DFT results

α-cristobalite SiO2(101) with 4.9 single silanols per nm², reaction O-Ni(acac)* + HCOOH → O-Ni(O2CH)* + Hacac (co-reactant's ligand exchange; following O-H* + Ni(acac)2 → O-Ni(acac)* + Hacac; the grafted Ni is bonded to one O and one OH of the surface), 1.63 nm² cell by r²SCAN+rVV10 → Bader charge on the reacting Ni atom in the transition state 1.37 e, Bader charge on the reacting H atom in the transition state 0.65 e